## KNa2LaI6 (space group R3, no. 146)
SevenNet-l3i5+D3(BJ) (machine-learned potential) results
volume per atom: 41 Å3/atom

## Na3HgF6 (space group R3)
SevenNet-l3i5 (machine-learned potential) results
volume per atom: 15 Å3/atom

## YPdAuAg (space group F222)
DFT-PBEsol results
volume per atom: 18 Å3/atom

## AlVO4 (space group P2/c)
DFT (LDA) results
volume per atom: 9 Å3/atom

## ScSnIO6 (space group P312), +1.2% biaxial strain in the (0001) plane
PET-OMat-S (machine-learned potential) results
volume per atom: 15 Å3/atom

## AlB3P2As2 (space group P3m1), +1% biaxial strain in the (0001) plane
DFT (LDA) results
volume per atom: 14 Å3/atom

## ZnN6 (space group C2, no. 5), -1.6% (001) biaxial strain
PET-OMat-S (machine-learned potential) results
volume per atom: 15 Å3/atom

## HfSSe (space group P2_1/m, no. 11)
rVV10 results
volume per atom: 24 Å3/atom